a 3-atom Au cluster on β-Si3N4(10-10) with 4.5 NH2 and 4.5 NH per nm², lowest heaped or upright form | r²SCAN+rVV10 | shortest Au-Au distance in the cluster 2.54 Å | closest contact with a surface N atom 2.19 Å | net Bader charge of the cluster -0.36 e | ms of the cluster (Hirshfeld, net) 0.7 μB | cluster–substrate binding energy excluding the relaxation of the detached cluster (positive = bound) 2.89 eV
diamond (C), Nb_{C} center, charge 0, spin 1/2, about D2d symmetry, nucleus: C with 4 C at 1.50 to 1.56 Å, 2.57 Å from the atom with the most spin, mean of 4 alike | r²SCAN on HSE06 geometries (remark: in a test radical the isotropic part was over 25% off the all-electron value) | isotropic ¹³C hyperfine coupling constant -0.40 MHz | anisotropic ¹³C HFC A_aniso (A∥ = A_iso + 2A_aniso) 0.75 MHz